Calculations on the reaction N-H* + HfCl4 → N-HfCl3* + HCl on aminated monoclinic HfO2(001) with 3.8 × 10¹⁴ cm⁻² bridging NH2 and 3.8 × 10¹⁴ cm⁻² bridging OH (1.06 nm² surface unit cell, gas-phase pressure of 10 Pa) with transition-state theory on optB88-vdW//r2SCAN+rVV10 (remark: r2SCAN+rVV10 missed its lab check on sticking probabilities; the slab has a lower form; with estimated vibrations) yield a lg(k/s⁻¹) for the reaction starting from the adsorbed state, 250 °C of -0.5.